Calculated properties

At the PBE0-D3(BJ)//ωB97X-D3(BJ) level, the product complex of the gas-phase ligand exchange Ir(acac)(CO)2 + SiH2Cl2 → IrCl(CO)2 + SiH2ClOC(CH3)(CHC(CH3)(O)) (singlet; acac: acetylacetonate) (remark: not checked against measurements) shows an enthalpy relative to the separated reactants at 298 K of -31.1 kJ/mol.